First-principles data

attack of two HF on the Si–O bond of Si(NH2)(OH)2–OSiH3 (SiON cluster model) in water, 3 additional explicit water molecules, 1 M preassociated etchant, alternative associative pathway, not the lowest path found by ωB97M-V/SMD//B3LYP-D4 (remark: this method missed its lab check) => free energy of activation ΔG_act (25 °C, max. rise from reactants or any prior minimum) 41.9 kJ/mol
GaF2(H2O)-NHGa(OH)2(H2O) + H2O2(aq) Ga-N bond-cleavage step without O-O scission, on a cluster model of GaN, pathway with the entering group first bound to the metal, at 1 M etchant with 3 more explicit waters by ωB97M-V/C-PCM//B3LYP-D4 (remark: this method missed its lab check; the metal has fewer neighbors than in many solids, so may react far more easily than its film; the metal may hold too few waters; ωB97M-V's barriers on metals are below measured ones; forms with a further bridge, which can be much lower, were left out) => free energy of activation ΔG_act (25 °C, max. rise from reactants or any prior minimum) 73.5 kJ/mol, log10 of the pseudo-first-order Eyring rate constant per bond in s⁻¹ at 25 °C and 1 mol/L etchant -0.1
Ge–Si bond-breaking reaction in the etching of SiGe by aqueous HF2⁻ with NH4⁺, modeled by the GeH2(OH)-SiH3 cluster, direct reaction with 1 M pre-associated etchant without forming an adduct, 3 extra explicit solvent waters by ωB97M-V/C-PCM//B3LYP-D4 (remark: this method missed its lab check; ωB97M-V's barriers for Ge and SiGe are far above those from measured etch rates) => free energy of activation ΔG_act (25 °C, max. rise from reactants or any prior minimum) 153.3 kJ/mol, log10 k (Eyring, per bond, k in s⁻¹, 25 °C, 1 M preassociated etchant) -14.1
aqueous-phase reaction of HF2⁻ with SiF3-SiH2OH (Si cluster model) that breaks the Si-Si bond, associative attack at 1 molar etchant, with 3 more water molecules included explicitly by r2SCAN-D4/SMD//B3LYP-D4 (remark: this method missed its lab check) => free energy of activation ΔG_act (25 °C, max. rise from reactants or any prior minimum) 63.8 kJ/mol, log10 of the pseudo-first-order Eyring rate constant per bond in s⁻¹ at 25 °C and 1 mol/L etchant 1.6
the aqueous cleavage of the Si-H bond of SiH2(GeH3)-H (a cluster model of SiGe) by F⁻ with NH4⁺, 3 further explicit waters, etchant at 1 mol/L, its parts already together, associative path by ωB97M-V/C-PCM//B3LYP-D4 (remark: this method missed its lab check) => free energy of activation ΔG_act (25 °C, max. rise from reactants or any prior minimum) 96.1 kJ/mol, log10 k (Eyring, per bond, k in s⁻¹, 25 °C, 1 M preassociated etchant) -4.0
the aqueous cleavage of the Ge-Si bond of Ge(SiH3)2(OH)-SiH3 (a cluster model of SiGe) by HF with H3O⁺, 3 further explicit waters, etchant at 1 mol/L, its parts already together, direct path with no adduct by ωB97M-V/C-PCM//B3LYP-D4 (remark: this method missed its lab check; ωB97M-V's barriers for Ge and SiGe are far above those from measured etch rates) => free energy of activation ΔG_act (25 °C, max. rise from reactants or any prior minimum) 171.1 kJ/mol, log10 k (Eyring, per bond, k in s⁻¹, 25 °C, 1 M preassociated etchant) -17.2
OH⁻-mediated Si–N bond breaking in the Si(NH2)3-NH2 cluster model of silicon nitride in water, associative attack at 1 molar etchant, with 2 more water molecules included explicitly by ωB97M-V/SMD//B3LYP-D4 (remark: this method missed its lab check; ωB97M-V's Si-N barriers are far below those from measured etch rates) => free energy of activation ΔG_act (25 °C, max. rise from reactants or any prior minimum) 71.3 kJ/mol, log10 of the pseudo-first-order Eyring rate constant per bond in s⁻¹ at 25 °C and 1 mol/L etchant 0.3, log10 of the dilute-limit bimolecular TST rate constant per bond in M⁻¹ s⁻¹ at 25 °C 0.3
H3PO4-promoted aqueous hydrolysis of the Si-H bond of the native-oxide-on-silicon model cluster Si(OSiH3)2(SiH3)-H, associative attack at 1 molar etchant, with 3 more water molecules included explicitly by r2SCAN-D4/SMD//B3LYP-D4 (remark: this method missed its lab check) => free energy of activation ΔG_act (25 °C, max. rise from reactants or any prior minimum) 79.2 kJ/mol, log10 of the pseudo-first-order Eyring rate constant per bond in s⁻¹ at 25 °C and 1 mol/L etchant -1.1
oxidation of SiH2(SiH3)-H at its Si-H bond by H2O2 with added NH3 in aqueous solution (cluster model of Si), +3 explicit H2O, [etchant] = 1 mol/L, preassociated, alternative to the lowest path, single-step oxidation by ωB97M-V/SMD//B3LYP-D4 (remark: this method missed its lab check) => free energy of activation ΔG_act (25 °C, max. rise from reactants or any prior minimum) 116.7 kJ/mol
reaction of the OH⁻ ion with SiH(GeH3)F-H (a cluster model of SiGe) in water that breaks the Si-H bond, associative attack at 1 molar etchant, with 3 more water molecules included explicitly by PBE0-D3(BJ)/SMD//B3LYP-D4 (remark: this method missed its lab check; rough, as its top isn't a saddle) => free energy of activation ΔG_act (25 °C, max. rise from reactants or any prior minimum) 35.1 kJ/mol, log10 of the pseudo-first-order Eyring rate constant per bond in s⁻¹ at 25 °C and 1 mol/L etchant 6.6
the aqueous cleavage of the Ge-Si bond of GeH2F-SiH3 (a cluster model of SiGe) by water, 3 further explicit waters, in pure water, an alternative to the lowest path found, associative path by ωB97M-V/C-PCM//B3LYP-D4 (remark: this method missed its lab check; rough, as a constrained structure stands in for a saddle; ωB97M-V's barriers for Ge and SiGe are far above those from measured etch rates) => free energy of activation ΔG_act (25 °C, max. rise from reactants or any prior minimum) 181.9 kJ/mol
aqueous cleavage of the Si-Si bond of SiF2-Si on an edge of a ten-atom silicon cage capped with H, as on a (100) face (a cluster model of silicon), by HF with H3O⁺, 3 additional explicit water molecules, 1 M preassociated etchant, alternative associative pathway, not the lowest path found by r2SCAN-D4/SMD//B3LYP-D4 (remark: this method missed its lab check) => free energy of activation ΔG_act (25 °C, max. rise from reactants or any prior minimum) 93.4 kJ/mol
cleavage of the Al–N bond by HCl in water for the Al(OH)F(H2O)-NHAl(OH)2(H2O) cluster model of AlN, 1 M pre-complexed etchant, +3 explicit H2O, new metal-ligand bond forms first by PBE0-D3(BJ)/SMD//B3LYP-D4 (remark: this method missed its lab check; the metal has fewer neighbors than in many solids, so may react far more easily than its film; the metal may hold too few waters; ωB97M-V's barriers on metals are below measured ones; forms with a further bridge, which can be much lower, were left out) => free energy of activation ΔG_act (25 °C, max. rise from reactants or any prior minimum) 84.4 kJ/mol, log10 k (Eyring, per bond, k in s⁻¹, 25 °C, 1 M preassociated etchant) -2.0
aqueous-phase Si-C oxidation of Si(OH)2F-CH2SiH3 (cluster model of either SiC or SiCO) by HO2⁻, microsolvated by 3 additional H2O, c(etchant) = 1 mol/L, oxidation in multiple steps by PBE0-D3(BJ)/SMD//B3LYP-D4 (remark: this method missed its lab check) => free energy of activation ΔG_act (25 °C, max. rise from reactants or any prior minimum) 113.8 kJ/mol, log10 of the pseudo-first-order Eyring rate constant per bond in s⁻¹ at 25 °C and 1 mol/L etchant -7.1
In–N bond cleavage in InCl2(H2O)-NHIn(OH)2(H2O) (a cluster model of InN) by F⁻ in aqueous solution, pathway with the entering group first bound to the metal, at 1 M etchant with 3 more explicit waters by PBE0-D3(BJ)/SMD//B3LYP-D4 (remark: this method missed its lab check; the metal has fewer neighbors than in many solids, so may react far more easily than its film; the metal may hold too few waters; ωB97M-V's barriers on metals are below measured ones; forms with a further bridge, which can be much lower, were left out) => free energy of activation ΔG_act (25 °C, max. rise from reactants or any prior minimum) 68.8 kJ/mol, log10 of the pseudo-first-order Eyring rate constant per bond in s⁻¹ at 25 °C and 1 mol/L etchant 0.7
scission by HF(aq) with H3PO4(aq) of the Si–N bond in the Si(OH)3-NHSi(OH)3 cluster model of SiN_x, with 3 extra water molecules treated explicitly, 1 mol L⁻¹ preassembled etchant, via an associative pathway by ωB97M-V/SMD//B3LYP-D4 (remark: this method missed its lab check; rough, as its top isn't a saddle; ωB97M-V's Si-N barriers are far below those from measured etch rates) => free energy of activation ΔG_act (25 °C, max. rise from reactants or any prior minimum) 27.6 kJ/mol, log10 k (Eyring, per bond, k in s⁻¹, 25 °C, 1 M preassociated etchant) 8.0
the aqueous cleavage of the B-O bond of [BF3-OSiH3]⁻ (a cluster model of borosilicate glass) by OH⁻, 3 further explicit waters, etchant at 1 mol/L, direct path with no adduct by PBE0-D3(BJ)/SMD//B3LYP-D4 (remark: this method missed its lab check; continuum solvation is poor at so high a charge) => free energy of activation ΔG_act (25 °C, max. rise from reactants or any prior minimum) 198.0 kJ/mol, log10 of the pseudo-first-order Eyring rate constant per bond in s⁻¹ at 25 °C and 1 mol/L etchant -21.9
Ta-O scission by HO2⁻(aq) (no O-O scission in the anion, Ta2O5 modeled as the cluster TaO(OH)2-OTaO(OH)2), pathway with the entering group first bound to the metal, at 1 M etchant with 3 more explicit waters by ωB97M-V/SMD//B3LYP-D4 (remark: this method missed its lab check; the metal has fewer neighbors than in many solids, so may react far more easily than its film; the metal may hold too few waters; ωB97M-V's barriers on metals are below measured ones; forms with a further bridge, which can be much lower, were left out) => free energy of activation ΔG_act (25 °C, max. rise from reactants or any prior minimum) 69.3 kJ/mol, log10 of the pseudo-first-order Eyring rate constant per bond in s⁻¹ at 25 °C and 1 mol/L etchant 0.7
the aqueous cleavage of the Si-O bond of Si(OSiH3)(OH)2-OSiH3 (a cluster model of SiO2) by OH⁻, 6 further explicit waters, etchant at 1 mol/L, associative path by PBE0-D3(BJ)/SMD//B3LYP-D4 (remark: this method missed its lab check) => free energy of activation ΔG_act (25 °C, max. rise from reactants or any prior minimum) 71.5 kJ/mol, log10 of the pseudo-first-order Eyring rate constant per bond in s⁻¹ at 25 °C and 1 mol/L etchant 0.3
aqueous oxidation of the Si-Si bond of Si(OH)3-SiH2CH3 (a cluster model of carbon-doped silicon) by H2O2, with 3 more explicit water molecules and 1 mol dm⁻³ etchant, oxidation in more than one step, not the most favourable route found by ωB97M-V/SMD//B3LYP-D4 (remark: this method missed its lab check) => free energy of activation ΔG_act (25 °C, max. rise from reactants or any prior minimum) 109.3 kJ/mol
aqueous-phase scission of the Si-N linkage of the cluster Si(OH)3-N(SiH3)2 (model for Si3N4) by H2O2, keeping the O-O bond of H2O2 unbroken, associative attack at 1 molar etchant, with 3 more water molecules included explicitly by LC-ωPBE-D3(BJ)/SMD//B3LYP-D4 (remark: this method missed its lab check; ωB97M-V's Si-N barriers are far below those from measured etch rates) => free energy of activation ΔG_act (25 °C, max. rise from reactants or any prior minimum) 101.7 kJ/mol, log10 of the pseudo-first-order Eyring rate constant per bond in s⁻¹ at 25 °C and 1 mol/L etchant -5.0
SiH(NH2)2-H cluster modelling H-rich nitride or polysilazane, with its Si-H bond oxidized by H2O2 in aqueous solution, microsolvated by 3 additional H2O, c(etchant) = 1 mol/L, oxidation in multiple steps by LC-ωPBE-D3(BJ)/SMD//B3LYP-D4 (remark: this method missed its lab check) => free energy of activation ΔG_act (25 °C, max. rise from reactants or any prior minimum) 78.5 kJ/mol, log10 of the pseudo-first-order Eyring rate constant per bond in s⁻¹ at 25 °C and 1 mol/L etchant -1.0
the aqueous cleavage of the Ti-N bond of Ti(OOH)(OH)2-NHTi(OH)3 (a cluster model of titanium nitride in peroxide) by HCl, 3 further explicit waters, etchant at 1 mol/L, its parts already together, an alternative to the lowest path found, a path on which the metal first binds the new group by ωB97M-V/C-PCM//B3LYP-D4 (remark: this method missed its lab check; rough, as a constrained structure stands in for a saddle; the metal has fewer neighbors than in many solids, so may react far more easily than its film; the metal may hold too few waters; ωB97M-V's barriers on metals are below measured ones; forms with a further bridge, which can be much lower, were left out) => free energy of activation ΔG_act (25 °C, max. rise from reactants or any prior minimum) 76.3 kJ/mol
reaction of aqueous F⁻ and NH4⁺ with Si(SiH3)F2-H that breaks its Si-H bond (a cluster representing silicon), with 3 extra water molecules treated explicitly, 1 mol L⁻¹ preassembled etchant, via an associative pathway by PBE0-D3(BJ)/SMD//B3LYP-D4 (remark: this method missed its lab check) => Δ‡G at 25 °C (greatest increase from the reactants or any preceding local minimum, counting those off the path) 81.7 kJ/mol, log10 k (Eyring, per bond, k in s⁻¹, 25 °C, 1 M preassociated etchant) -1.5